DFT results

With DFT (PBEsol), we obtain for B_Al (site 1 of 2) in dhcp aluminium (+2% biaxial strain in the (0001) plane, 1/36 doping) a lattice constant a of 2.893 Å, a lattice constant c of 9.187 Å, a mean distance from the doped site to its 12 nearest neighbours of 2.951 Å and a change in volume per atom of -0.188 %. Calculations on the (110) surface of Pt in Fm-3m (9.7 Å film) with DFT (PBEsol) yield a work function of 5.3 eV. Experimentally, it has a work function of 5.5 eV (single crystal, (110) face).